[revTPSS] SiP2O7 (silicon pyrophosphate) (P6_3/m), +2% (0001) biaxial strain (remark: doubtful): directionally averaged hole effective mass (harmonic mean) = 1.825 m0
[SOGGA] Ca2Ni6Cu3Ag (Imm2), [001] axis strained uniaxially by +1.5%: volume = 14.1 Å³ per atom
[hybrid DFT (HSE06)] Pb2CdSnTe4 (R3m): theoretical lowest direct bandgap = 0.960 eV
[HSEsol] Mo4AlGeC2 (P-6m2): theoretical E_gap = 0.00 eV
[hybrid DFT (HSE06)] ZnMn2CrO6 (R3) (remark: doubtful: the cell's symmetry or starting geometry may have kept it from a lower structure): theoretical E_gap = 0.00 eV
[HISS] Fe4Pt3Co (C2/m): theoretical E_gap = 0.00 eV
[r²SCAN+D3(BJ)] Pt5SSe8Te (P3m1): unit cell dimension a = 3.744 Å, ρ = 9.292 g/cm3, mean nearest-neighbour distance = 2.517 Å, minimum first-shell distance around Te = 2.618 Å, maximum first-shell Te–neighbour separation r_max = 2.618 Å
[r²SCAN+rVV10] Pt2ZrS3Te3 (P3m1): E_form = -0.73 eV/atom